gas-phase reaction ReBr4 → ReBr3 + Br by ωB97M(2)//PBE0-D3(BJ) (remark: a ground state's spin is unsure) → DH_298 (bond dissociation enthalpy) 266.0 kJ mol⁻¹
gas-phase reaction HfCl4(PH3) → HfCl4 + PH3 by CCSD(T)//PBE0-D3(BJ) (remark: not checked against measurements) → DH_298 (bond dissociation enthalpy) 38.7 kJ mol⁻¹
gas-phase reaction Mn(iPr-amd)2 → Mn(iPr-amd) + iPr-amd, iPr-amd: N,N'-diisopropylacetamidinato by ωB97M(2)//PBE0-D3(BJ) (remark: not checked against measurements) → DH_298 (bond dissociation enthalpy) 394.2 kJ mol⁻¹
gas-phase reaction InH2Cl → InH2 + Cl by r²SCAN-D4//PBE0-D3(BJ) (remark: not checked against measurements) → DH_298 (bond dissociation enthalpy) 408.7 kJ mol⁻¹
gas-phase reaction In(Me-amd) → In + Me-amd, Me-amd: N,N'-dimethylacetamidinato by CCSD(T)//PBE0-D3(BJ) (remark: not checked against measurements; spin-orbit coupling is treated only roughly; the program warned about an electronic state) → DH_298 (bond dissociation enthalpy) 333.4 kJ mol⁻¹
gas-phase reaction B(SiH3)Cl2 → B(SiH3)Cl + Cl by PBE0-D3(BJ) (remark: not checked against measurements) → DH_298 (bond dissociation enthalpy) 487.4 kJ mol⁻¹, reaction entropy at 298 K and 1 bar 128 J/(mol K)
gas-phase reaction GaCl2(NMe2) → GaCl2 + NMe2 by ωB97M-V//PBE0-D3(BJ) (remark: not checked against measurements) → DH_298 (bond dissociation enthalpy) 306.5 kJ mol⁻¹, Gibbs free energy of reaction at 298 K and 1 bar 250 kJ mol⁻¹, Gibbs free energy of reaction at 500 K and 1 bar 211 kJ mol⁻¹, Gibbs free energy of reaction at 700 K and 1 bar 173 kJ mol⁻¹
gas-phase reaction In(OMe) → In + OMe by ωB97M(2)//PBE0-D3(BJ) (remark: not checked against measurements; spin-orbit coupling is treated only roughly) → DH_298 (bond dissociation enthalpy) 335.1 kJ mol⁻¹
the gas-phase reaction Mo(CO)5(PH3) → Mo(CO)4(PH3) + CO by ωB97M(2)//PBE0-D3(BJ) (remark: this method missed its lab check) → DH_298 (bond dissociation enthalpy) 167.9 kJ mol⁻¹
gas-phase reaction WO(OEt)4 → WO(OEt)3 + OEt by ωB97M(2)//PBE0-D3(BJ) (remark: not checked against measurements) → DH_298 (bond dissociation enthalpy) 373.7 kJ mol⁻¹
the gas-phase reaction SiH3(Me-amd) → SiH2(Me-amd) + H, Me-amd: N,N'-dimethylacetamidinato by PBE0-D3(BJ) → DH_298 (bond dissociation enthalpy) 357.2 kJ mol⁻¹, reaction entropy at 298 K and 1 bar 125 J/(mol K)
the gas-phase reaction Pt(C5Me5)Me3 → Pt(C5Me5)Me2 + Me by ωB97M-V//PBE0-D3(BJ) (remark: not checked against measurements) → DH_298 (bond dissociation enthalpy) 216.6 kJ mol⁻¹, Gibbs free energy of reaction at 298 K and 1 bar 165 kJ mol⁻¹, Gibbs free energy of reaction at 500 K and 1 bar 130 kJ mol⁻¹, Gibbs free energy of reaction at 700 K and 1 bar 96 kJ mol⁻¹
gas-phase reaction ZrCpMe3 → ZrCpMe2 + Me by r²SCAN-D4//PBE0-D3(BJ) (remark: not checked against measurements) → DH_298 (bond dissociation enthalpy) 282.9 kJ mol⁻¹
gas-phase reaction BI2 → BI + I by PBE0-D3(BJ) (remark: not checked against measurements) → DH_298 (bond dissociation enthalpy) 236.4 kJ mol⁻¹, reaction entropy at 298 K and 1 bar 105 J/(mol K)
gas-phase reaction Cr(CO)5(thf) → Cr(CO)5 + THF, thf: tetrahydrofuran by ωB97M(2)//PBE0-D3(BJ) (remark: this method missed its lab check) → DH_298 (bond dissociation enthalpy) 115.6 kJ mol⁻¹
gas-phase reaction MoCl2(OH)3 → MoCl(OH)3 + Cl by CCSD(T)//PBE0-D3(BJ) → DH_298 (bond dissociation enthalpy) 256.0 kJ mol⁻¹